Computed values

## PaZr2 (Cmcm), (151) surface
r2SCAN+rVV10 results
work function Φ: 3.45 eV

## CrB-type ZrAl (Cmcm)
r²SCAN results
elongation of the equilibrium morphology: 1.09
flatness of the crystal's equilibrium form: 1
area fraction of the dominant facet family in the Wulff shape: 40.3 %
average surface energy γ_avg of the Wulff particle: 1.84 J/m^2
formation energy of a 5 nm nanoparticle: -0.236 eV atom⁻¹
ECS sphericity: 0.96